| Crystal | Method | Remark | ΔE_seg (reference: most stable solute site in bulk Ru, negative = segregation favored) [eV] |
|---|---|---|---|
| W diffusion along the [1-210] symmetric tilt boundary with a (20-21) boundary plane in hcp Ru | RPBE | the same calculation in r2SCAN missed its lab check | -0.19 |